PBEsol on HSE06 geometries predicts that Ti on the Zr site next to C on the O site in monoclinic zirconium(IV) oxide (charge +1, spin 1/2, on the O site with 3 Zr at a mean 2.09 Å, about C1 symmetry, nucleus: Zr with 7 O at 2.03 to 2.38 Å, 3.16 Å from the atom with the most spin) (remark: hardly checked against measurements for such a metal; this charge is never the stable one; the isotropic part is numerically unsure by about 3 MHz; the isotropic part lacks core polarization) has an isotropic component of the ⁹¹Zr hyperfine tensor of -10.6 MHz.
r2SCAN+rVV10 predicts that a 2-atom Sb cluster on Ru(0001), with a full layer of H in fcc hollows (lowest form found, unreacted with the surface) (remark: this method missed its lab check; includes the adatoms' reaction with the surface's H) has an average adatom–adatom binding energy per atom of the cluster, isolated-adatom reference (positive = attractive) of -0.03 eV and a ΔE for detaching one adatom to infinite separation on the surface of -0.06 eV.
r²SCAN gives N on the O site next to La on the Zr site in ordered Hf0.5Zr0.5O2 (Pc) (polar orthorhombic phase, alternating Hf/Zr (001) layers, charge state 0, O site coordinated by 2 Zr (2.04–2.16 Å) and 1 Hf (2.13 Å)) a Hf Bader charge (one atom, 5.0 Å from the defect center) of 2.65 e.
DD-PBE0 on HSE06 geometries predicts that C on N's site next to C on N's site in BN (F-43m) (charge +1, spin 1/2, about C2v symmetry, nucleus: N with 4 B at 1.54 to 1.57 Å, 2.43 Å from the atom with the most spin, mean of 2 alike) has an a_iso(¹⁴N) of 10.6 MHz, an axial part b of the ¹⁴N hyperfine interaction (A∥ = a_iso + 2b) of 4.51 MHz, an e²Qq/h (¹⁴N) of 0.27 MHz and a Voronoi spin population of the atom of 0.076 electrons.
r²SCAN predicts that an O atom (bonded to 1 In and 2 Ga; 3.34 Å from the defect) at interstitial H (charge -1; as H on metal; nearest metals Ga at 1.5 Å, Ga at 2.5 Å, Ga at 3.0 Å, Ga at 3.1 Å and Ga at 3.3 Å) in amorphous In-Ga mixed oxide with a molar In-to-Ga ratio of 1:2 (remark: such values missed their lab check; a learned potential made the glass; usually not the lowest form at this charge) has a ¹⁷O quadrupole coupling constant (C_Q) of 5.42 MHz and an EFG asymmetry parameter η of 0.73.
r2SCAN+rVV10//rev-vdW-DF2 predicts that the reaction Ni(tmeda)Cl* → NiCl* + tmeda* on Ni/Si-terminated NiSi(010) (axes b < a < c) (tmeda: tetramethylethylenediamine) (remark: the same calculation in rev-vdW-DF2 missed its lab check; the saddle has no imaginary mode on a rigid slab; the surface itself rearranges) has an E_a from the adsorbed reactant of 0.35 eV.
ωB97X-D3(BJ) gives the gas-phase silylation reaction Ga(CH3)3 + SiH2Cl2 → Ga(SiHCl2)(CH3)2 + CH4 a ΔS_rxn at 298 K and 1 bar of -8.4 J/(mol K).
r2SCAN+rVV10 gives Zn(CH2CH3)2 on a clean RuO2(110) slab (adsorbed as the whole molecule, 0.85 per square nanometre) (remark: the slab's magnetism is unchecked; the slab's magnetism is probably much exaggerated; at best metastable, as a reacted form is lower in r2SCAN+rVV10) an adsorbate net charge from Bader analysis of 0.35 e, a change in surface work function due to the adsorbate of -0.64 eV and an absolute Hirshfeld spin moment of the adsorbate of 0.02 Bohr magnetons.
PBEsol on HSE06 geometries gives a C self-interstitial next to Sc on the Si site in 4H-carborundum (4H polytype, charge 0, spin 1/2, on the quasi-cubic site of Si, about Cs symmetry, nucleus: C with 1 C at 1.29 Å, 2 Si at 1.86 Å and 1 Sc at 2.34 Å, with the most spin) a carbon-13 contact hyperfine coupling of 29.5 MHz, a ¹³C anisotropic hyperfine parameter b (A∥ = a + 2b) of 25.0 MHz and a Voronoi spin population of the atom of 0.281 electrons.
r2SCAN+rVV10 on rescaled r2SCAN geometries predicts that an interstitial B atom in Mo3Si (trimolybdenum silicide) (Pm-3n) (B2H6/H2 atmosphere at 1 bar per gas, in the absence of compound formation) (remark: not checked against measurements) has a base-10 logarithm of the solid solubility of boron at 100 °C in atoms per matrix atom of -39.3, a base-10 logarithm of the solid solubility of boron at 400 °C in atoms per matrix atom of -19.1 and a base-10 logarithm of the solid solubility of boron at 800 °C in atoms per matrix atom of -9.6.
r2SCAN+rVV10 predicts that the reaction O-H* + Sn(OMe)4 → O-Sn(OMe)3* + MeOH (first ligand exchange) on a-InGaZnO4 (6.9 OH/nm²) (simulation box cross-sectional area: 1.16 nm2) (remark: one patch of a glass that a learned potential made) has a ZPE contribution to E_a (from the adsorbed state) of -0.08 eV, a ΔZPE (separated reactants → transition state) of -0.05 eV, a zero-point correction to the adsorption energy of the unreacted molecule of 0.03 eV and a zero-point energy correction to the reaction energy (separated reactants to separated products) of 0.00 eV.
r2SCAN ΔSCF on r2SCAN+rVV10 geometries gives a surface Zn atom (bonded to 3 S, and to S of the adsorbate; 0.2 Å below the adsorbate-free surface's top heavy atom) beside intact adsorbed EtSH on bare zinc-blende ZnS(110) (surface concentration Γ = 0.82 nm⁻²) (remark: its lab check passed, but had no case like this) a XPS chemical shift of Zn 2p3/2 from the substrate component of -0.14 eV, an initial-state contribution to the Zn 2p3/2 core-level shift relative to the substrate peak of -0.31 eV and a relaxation contribution to the Zn 2p3/2 chemical shift with respect to the substrate peak of 0.17 eV.
r2SCAN + Landauer transport predicts that interstitial O at the (112)[1-10] symmetric tilt grain boundary in C11b MoSi2 (1.22 solute atoms per nm²) (remark: this method missed its lab check on pure metals' clean boundaries; may not be converged; sensitive to the cell, as the crystal has few channels) has a RA_doped − RA_clean of -4.4 fΩ m², an area-specific resistance of 10.5 fΩ m², an average reflection probability R of 57.6 % and an area-normalized Landauer conductance of 0.05500 ×10¹⁵ S/m².
PBEsol ΔSCF on r2SCAN geometries predicts that an O atom (bonded to 1 Si at 1.66 Å and 3 Mo at 2.20 to 2.33 Å; 3.7 Å from the defect's centre; 1.7 Å into the amorphous SiO2 from the electrode's outer plane) at interstitial C (0.3 Å outside the electrode's outer plane) in a stack of amorphous SiO2 between Mo(110) electrodes with 1.8 more O per nm² (remark: atoms' shifts narrowly missed their lab check; one small model of the interface; the stack has a lower, rebuilt form) has a ΔE_B(O 1s) relative to the same atom in the defect-free system of 0.74 eV, an initial-state part of the defect-induced O 1s BE shift (same atom, with vs. without the defect) of 0.76 eV and a final-state contribution to the O 1s core-level shift relative to the same atom without the defect of -0.02 eV.
PBEsol on r2SCAN geometries predicts that the recoil ejection of NH3 from the surface of initially bare β-Si3N4(10-10), then modified (added HF: 6.8 per nm²) (kick along the outward normal to the group NH3 as a whole, which has no covalent bonds to the surface and whose N lies 0.69 Å below the highest atom, 1.32 nm² cell at 0 K) (remark: not checked against measurements) has a frozen-fragment dissociation energy for loss of neutral NH3 of 0.55 eV.
rev-vdW-DF2 gives Ni(tmeda)Cl2* + AlI3* → Ni(tmeda)Cl* + AlClI3* on Al-terminated NiAl(100) (tmeda: tetramethylethylenediamine) (remark: this method missed its lab check; the barrier may be far too high, as the path may not begin at the reactant's lowest pose; only an estimate, as no saddle converged; further bonds break past the saddle) a transition-state energy relative to the separately adsorbed reactants of 0.51 eV.
HSE06 ΔSCF predicts that a Hf atom (bonded to 5 O at 1.99 to 2.29 Å and 1 Si at 3.15 Å; 3.2 Å from the defect's centre; 2.3 Å into the amorphous HfO2 from the interface) at a Si dangling bond (backed by three Si) (charge -1; 0.3 Å into the Si from the interface) in a stack of HfO2 on Si(001) (remark: atoms' shifts narrowly missed their lab check; one small model of the interface; the frozen core made Hf's shifts 21% too large in test molecules) has a ΔE_B(Hf 4f) relative to the same atom in the defect-free system of -0.33 eV.
PBEsol on HSE06 geometries gives Ca on the Al site next to B on the Al site in wurtzite aluminium nitride (P63mc) (charge 0, spin 1/2, about Cs symmetry, nucleus: N with 3 Al at 1.91 to 1.92 Å, with the most spin) an a_iso(¹⁴N) of 18.1 MHz, an axial part b of the ¹⁴N hyperfine interaction (A∥ = a_iso + 2b) of 30.9 MHz, an e²Qq/h (¹⁴N) of 4.70 MHz and a Voronoi spin population of the atom of 0.689 electrons.
rev-vdW-DF2 predicts that the reaction Cu(hfac)(vtms)(g) + [AlI3]2(g) + 2 H2(g) → CuAl(s) + Al(hfac)I2(g) + vtms(g) + 4 HI(g) (hfac: hexafluoroacetylacetonate, vtms: vinyltrimethylsilane, SiC5H12) (remark: this method missed its lab check, putting depositions too far uphill) has a reaction energy from total electronic energies of 2.32 eV, a Gibbs free energy of reaction at 200 °C and 1 bar partial pressure of each gas of 0.67 eV, a Gibbs free energy of reaction at 300 °C and 1 bar partial pressure of each gas of 0.37 eV and a Gibbs free energy of reaction at 400 °C and 1 bar partial pressure of each gas of 0.07 eV.
GGA-PBEsol predicts that the band of the bend of CH bonded to two C and Ir (the 6th highest in wavenumber of 8 such; one mode per cell) at the reacting site after the step O-H* + Ir(EtCp)(cod) → O-Ir(cod)* + EtCpH (cod = 1,5-cyclooctadiene) on (101) surface of α-cristobalite SiO2 with 4.9 Q³ silanols/nm² (computational cell 1.6 nm² in area) (remark: not checked against measurements; another conformer than in r2SCAN+rVV10; the product may have lower forms; rough, from few k-points) has an IR intensity per cell summed over both in-plane directions of 16 km/mol.
ωB97X-D3(BJ) gives gas-phase ligand exchange between SiF(CH3)3 and Al(CH3)3 to form Si(CH3)4 and Al(CH3)2F a new Si–C bond length in the first product of 1.88 Å, a MBO(Si–C) for the new bond in the first product of 1.12, a Si Hirshfeld charge (first product) of 0.39 e, a r_Al–F (new bond in product 2) of 1.67 Å, a Mayer bond index for the Al-F bond formed in the second product of 1.06 and a Hirshfeld charge at the Al center of the second product of 0.65 e.
rev-vdW-DF2//r2SCAN+rVV10 predicts that RuCp2 adsorbed on GaN(0001), with three Cl for every four top Ga atoms (coverage 0.95 per nm², intact) (remark: not checked against measurements; the gap nearly closes, so it's sensitive to the cell and method; the slab has an unscreened polarization field) has an E_ad (negative values indicate attraction to the surface) of -0.42 eV.
r2SCAN+rVV10 predicts that a top In atom (originally bonded to 5 O) carrying 1 OiPr (the surface has 1 H on its O atoms) on (111)-oriented bixbyite In2O3 with a clean surface (periodic surface cell, 1.78 nm² in area) (remark: a state may be metastable) has an In atom outward displacement of -0.06 Å and a number of surface bonds retained by the In atom of 4.
transition-state theory on HSE06-D3(BJ)//r2SCAN+rVV10 gives the etch step Br2(g) → Br (on a further Si) + Br (on the site's own Si), with the surface's Si-Si parted, and Si-H formed (the first reaction of Br2 near the Si-H end group's bond of (*Si)(*SiH)2SiH) on H-terminated Si(110) (one H per surface Si atom) (simulation box with 1.25 nm² in-plane area) (remark: r2SCAN+rVV10 missed its lab check on barriers; a lower path may exist; another bond may react more easily) a log10 of the elementary-step rate per free surface site in s⁻¹ from the gas at p = 1 Torr and T = 25 °C of -8.6, a log10 of the elementary-step rate per free surface site in s⁻¹ from the gas at p = 1 Torr and T = 250 °C of -3.7, a log10 of the elementary-step rate per free surface site in s⁻¹ from the gas at p = 1 Torr and T = 600 °C of -0.9, a log10 of the elementary-step rate constant in s⁻¹ from the adsorbed state at T = 25 °C of -2.9, a log10 of the elementary-step rate constant in s⁻¹ from the adsorbed state at T = 250 °C of 3.9 and a log10 of the elementary-step rate constant in s⁻¹ from the adsorbed state at T = 600 °C of 7.6.
r2SCAN on HSE06 geometries gives Tc on the Ti site in rutile titanium(IV) oxide (charge -1, spin 1, about D2h symmetry, nucleus: Ti with 6 O at 1.86 to 2.05 Å, 2.84 Å from the atom with the most spin, mean of 2 alike) (remark: hardly checked against measurements for such a metal; the orbital term is left out, and may be large; in a test radical the isotropic part was over 25% off the all-electron value) a ⁴⁷Ti anisotropic hyperfine coupling b (A∥ = a + 2b) of 0.44 MHz.
HSE gives Sc on the Hf site next to S on the O site in baddeleyite-type hafnium(IV) oxide (lowest-energy configuration for each charge state) (remark: not checked against measurements) an algebraically smallest eigenvalue of P_ij, the elastic dipole tensor, in the +1 charge state with E_F at the valence-band edge (positive if the crystal expands) of 2.9 eV, an intermediate principal value of the force dipole tensor (elastic dipole, positive for dilation of the crystal) in the +1 charge state, E_F at the valence band top of 10.5 eV and a P_1 in the +1 charge state for E_F = E_v (elastic dipole principal values ordered P_1 ≥ P_2 ≥ P_3, positive for dilatation of the crystal) of 14.7 eV.
r2SCAN+rVV10 predicts that t-phase Hf0.5Zr0.5O2 (space group P42/nmc) with 6.25 cation% Ba and 12.5 cation% Nb (no applied stress, one SQS realization with cell contents Hf13Zr13Nb4Ba2O64) (remark: the tetragonal cell is distorted, and is tetragonal only on average) has a Nb effective coordination number of 5.2, a mean bond length of niobium atoms of 1.964 Å, a Hf effective coordination number of 6.5, a mean bond length of hafnium atoms of 2.130 Å, a Zr effective coordination number of 6.2 and a mean bond length of zirconium atoms of 2.139 Å.
ωB97M-V/SMD//B3LYP-D4 predicts that H3O⁺-mediated Si–N hydrolysis in the SiN_x cluster model Si(OH)3-NHSi(NH2)3 in aqueous acid (3 additional explicit H₂O, etchant at 1 mol L⁻¹, associative reaction path) (remark: this method missed its lab check; the change with temperature is unreliable; ωB97M-V's Si-N barriers are far below those from measured etch rates) has a Δ‡G at 80 °C (greatest increase from the reactants or any preceding local minimum) of 53.5 kJ/mol, a per-bond log10 TST rate (rate in s⁻¹) for 1 M etchant at T = 80 °C of 5.0, a Δ‡G at 160 °C (greatest increase from the reactants or any preceding local minimum) of 58.4 kJ/mol and a per-bond log10 TST rate (rate in s⁻¹) for 1 M etchant at T = 160 °C of 5.9.
harmonic transition-state theory on optB88-vdW//rev-vdW-DF2 gives Si2H6* → SiH3SiH2* + H* over Si-terminated NbSi2(10-12) in the presence of 3.9 N(CH3)2 per nm² (slab area 1.53 × 10⁻¹⁴ cm² per cell) (remark: the same calculation in rev-vdW-DF2 missed its lab check on clean surfaces' barriers; the layer rearranges into a higher form than its reference, and a lower one may exist) a log10 of the reactive sticking coefficient at 300 °C, neglecting site blocking by the layer of -2.0.
r²SCAN predicts that an O atom (bonded to 2 In and 1 Ga at 1.96 to 2.07 Å) in a-In–Ga–Zn–O with cation ratio In:Ga:Zn = 3:1:1 (non-defective cell, melt-quench realization 5) (remark: such values missed their lab check; a learned potential made the glass) has a ¹⁷O quadrupole coupling constant (C_Q) of 4.94 MHz and an EFG asymmetry parameter η of 0.50.
r2SCAN+rVV10 predicts that the reaction La* + NMe3(g) → La(NMe3)* at a top La atom (originally bonded to 8 Cl) on (10-10) surface of LaCl3 (periodic surface cell, 1.96 nm² in area) (remark: not checked against measurements) has a ΔE of ligand uptake of -1.00 eV.
r²SCAN gives Tc on the Ti site in tetragonal strontium titanium trioxide (I4/mcm) (N↑ − N↓ equivalent to 3 μB at q = 0 and 2 μB at q = -1) (remark: one charge would lose its carrier to a band; depends on the cell's size; may include a distortion of the host itself; this method missed its lab check) a (1-/0) acceptor level above the valence band of 2.39 eV and a (1-/0) acceptor level below the conduction band of -0.08 eV.